First-principles data

HSE06 predicts that copper(I) tetracyanoborate (CuBC4N4) in P-43m, cubic (remark: doubtful) has a hole effective mass (harmonic mean over directions) of 4.760 m0. GLLB-SC gives ZnPbMg2Te4 in Pm, monoclinic (fixed Mg2HgZnTe4 cell) a hole effective mass (harmonic mean over directions) of 0.427 m0. r²SCAN gives copper aluminium disulphide (CuAlS2) in P42/m, tetragonal (fixed CuAlSe2 cell) a hole effective mass (harmonic mean over directions) of 1.546 m0, a shear modulus (VRH average) of 6.57 GPa, a VRH Young's modulus of 15.14 GPa, an elastic stiffness constant C11 of 12.59 GPa and an elastic stiffness constant C12 of -1.89 GPa. In experiments on unstrained CuAlS2 (I-42d), the hole mass is 1.1 m_e (single crystal, heavy holes, topmost valence band V1, from exciton translation mass 1.0-1.3, exciton reflectivity analysis). rSCAN gives HfRb2ClBr5 in I4mm, tetragonal (remark: doubtful) a hole effective mass (harmonic mean over directions) of 1.331 m0. LDA predicts that carbon bisulfide (CS2) in P42/mnm, tetragonal (remark: doubtful) has a hole effective mass (harmonic mean over directions) of 0.922 m0. optB88-vdW gives Zn2AlSbO6 in R3, rhombohedral (fixed ScZn2SbO6 cell) (remark: doubtful) a hole effective mass (harmonic mean over directions) of 3.069 m0. rev-vdW-DF2 gives F in I-43m (remark: doubtful) a hole effective mass (harmonic mean over directions) of 5.699 m0. SCAN predicts that Ca3PClBr2 in P4/mmm, tetragonal has a hole effective mass (harmonic mean over directions) of 0.457 m0.